Computed values

Crystal	Space group	Case	measured	Method	Remark	Result
Pt	-	-	bulk modulus = 282.7 GPa (fcc, 298 K, derived from single-crystal elastic constants)	PBE	-	bulk modulus K 250 GPa
γ-AlH₃	-	+2% strain along [100], no Poisson relaxation	-	PBEsol	-	wavenumber of the lowest-lying optical phonon at the Brillouin zone centre (negative if imaginary) 111.3 1/cm; ⟨ε∞⟩ 4.247
tin mercury zinc sulfide SnHg₂Zn₂S₅	Imm2, orthorhombic	-	-	r2SCAN	-	CBM effective mass 0.39 m_0
titanium nitride TiN	-	-	bulk modulus = 270 GPa (polycrystal, 298 K)	GFN1-xTB (tight binding)	-	bulk modulus K 235 GPa
PbGeO₂	P4/nmm, tetragonal	-	-	vdW-DF-cx	-	volume 17.2 Å3/atom
portlandite CaH₂O₂	-	biaxially strained by +1.5% in the (0001) plane	-	GW (G₀W₀@LDA)	-	calculated Eg (direct) 6.837 eV
cuprokalininite (Cr₂CuS₄)	-	starting from the Fd-3m phase	band gap = 0 eV (spinel, metallic, no gap)	PBEsol	-	calculated electronic band gap 0.00 eV
yttrium lutetium oxide YLuO₃	R3c, rhombohedral	uniaxially strained by +1.5% along [112̄0]	-	PBE	doubtful	hole effective mass (harmonic mean over directions) 1.832 m_0
titanium niobium nitride Ti₂Nb₃N₅	R3̄m, rhombohedral	biaxially strained by +1% in the (112̄0) plane	-	AM05	-	mean density of states in a window of roughly ±0.2 eV centred on EF 0.461 states/eV per atom
In₃SbBi₂	Pmm2, orthorhombic	-	-	PBEsol	-	heat of formation -0.01 eV atom⁻¹
In₃NSb₂	P3m1, trigonal	-	-	r2SCAN	-	heat of formation 0.15 eV atom⁻¹
lithium copper bromide LiCuBr₂	-	2D slab, uniaxial strain of +0.5% in the sheet plane, transverse to the shortest primitive vector	-	HSE06+D3(BJ)	-	calculated Eg (direct) 4.052 eV